Calculated properties

Calculations on NbMnCoGa (F-43m) with PBEsol yield a Poisson's ratio ν<sub>H</sub> in the Hill approximation of 0.297, a longitudinal sound speed in the polycrystalline material of 6.366 km s⁻¹, a transverse acoustic velocity v<sub>T</sub> in polycrystalline form of 3.422 km s⁻¹ and a θ<sub>D</sub>^el of 488.1 K.